Simulation summary

HfZrMo4N6 (P312)
functional: PET-OMAD-S (machine-learned potential)
G_VRH: 179.1 GPa
Hill Young's modulus E_H: 449.9 GPa
C11: 462.5 GPa
C12: 196.7 GPa
C13: 201.7 GPa
C33: 683.4 GPa

GeSi3 (P3m1)
functional: GFN1-xTB (tight binding)
G_VRH: 41.35 GPa
Hill Young's modulus E_H: 106.0 GPa
C11: 143.9 GPa
C12: 54.78 GPa
C13: 42.14 GPa
C33: 162.5 GPa

Ba3TaTi2O9 (P4/mmm)
functional: SevenNet-l3i5 (machine-learned potential)
G_VRH: 85.10 GPa
Hill Young's modulus E_H: 211.7 GPa
C11: 278.7 GPa
C12: 99.33 GPa
C13: 83.01 GPa
C33: 183.1 GPa

Zn3VN3 (P6_3/mmc)
functional: PET-OMAD-S (machine-learned potential)
G_VRH: 42.98 GPa
Hill Young's modulus E_H: 115.2 GPa
polycrystalline Poisson's ratio ν (Hill average): 0.341
longitudinal wave velocity of the polycrystalline aggregate: 5.551 km s⁻¹
polycrystalline transverse sound velocity: 2.729 km s⁻¹
elastic-constant Debye temperature T_D: 399.8 K

Zn4SSeTe2 (Pm)
functional: SevenNet-0 (machine-learned potential)
G_VRH: 13.62 GPa
Hill Young's modulus E_H: 37.42 GPa
polycrystalline Poisson's ratio ν (Hill average): 0.373
longitudinal wave velocity of the polycrystalline aggregate: 3.641 km s⁻¹
polycrystalline transverse sound velocity: 1.638 km s⁻¹
elastic-constant Debye temperature T_D: 186.5 K

TiGaSb (Fdd2)
functional: MACE-MPA-0 (machine-learned potential)
G_VRH: 44.20 GPa
Hill Young's modulus E_H: 113.6 GPa

Ba2GaTaO6 (Fm-3m)
functional: SevenNet-l3i5+D3(BJ) (machine-learned potential)
G_VRH: 85.53 GPa
Hill Young's modulus E_H: 217.2 GPa
polycrystalline Poisson's ratio ν (Hill average): 0.270
longitudinal wave velocity of the polycrystalline aggregate: 5.912 km s⁻¹
polycrystalline transverse sound velocity: 3.321 km s⁻¹
elastic-constant Debye temperature T_D: 464.3 K

Ge2SiN4 (Fd-3m)
functional: r2SCAN
G_VRH: 213.3 GPa
Hill Young's modulus E_H: 508.6 GPa
C11: 472.1 GPa
C12: 177.1 GPa
C44: 273.0 GPa

Ta3NbC4 (C2/c)
functional: MACE-MPA-0 (machine-learned potential)
G_VRH: 207.5 GPa
Hill Young's modulus E_H: 525.0 GPa
frequency of the highest optical mode at Γ in the computed cell: 681.7 cm-1
relative energy vs. the C2/m ordering with 42% heteroatomic pairs: 0.349 meV per atom

PdPtSbPb (P3m1)
functional: PET-OMAD-S (machine-learned potential)
G_VRH: 30.13 GPa
Hill Young's modulus E_H: 82.82 GPa
C11: 136.4 GPa
C12: 94.58 GPa
C13: 89.22 GPa
C33: 176.9 GPa

Ag4PdCuSn2 (Pm)
functional: PET-OMat-S (machine-learned potential)
G_VRH: 20.25 GPa
Hill Young's modulus E_H: 56.39 GPa

CdZnSe2 (P3m1)
functional: PBEsol
G_VRH: 19.77 GPa
Hill Young's modulus E_H: 53.09 GPa
energy per atom referenced to the P-4m2 structure: 14.36 meV per atom

LiOsPb2O6 (Fm-3m)
functional: MACE-MPA-0 (machine-learned potential)
G_VRH: 25.54 GPa
Hill Young's modulus E_H: 68.90 GPa
C11: 92.14 GPa
C12: 67.98 GPa
C44: 41.93 GPa

cubic ScN
functional: BLYP
G_VRH: 146.6 GPa
Hill Young's modulus E_H: 347.4 GPa
C11: 350.8 GPa
C12: 100.1 GPa
C44: 162.8 GPa
polycrystalline Poisson's ratio ν (Hill average): 0.185

HfW5N6 (P-6m2)
functional: PET-OMat-S (machine-learned potential)
G_VRH: 136.0 GPa
Hill Young's modulus E_H: 361.3 GPa
C11: 519.7 GPa
C12: 254.4 GPa
C13: 281.2 GPa
C33: 483.3 GPa

CuFePt3Ni3 (P-4m2)
functional: PET-OMat-S (machine-learned potential)
G_VRH: 76.11 GPa
Hill Young's modulus E_H: 201.2 GPa
C11: 246.3 GPa
C12: 161.3 GPa
C13: 151.7 GPa
C33: 268.7 GPa